Calculated properties

Ir8Te3S9 (space group P1) by optB88-vdW (remark: doubtful: it includes the strain energy of another functional's geometry) → E_mix (ref. Ir2S3 and Ir2Te3, both Pbcn) 122.2 meV atom⁻¹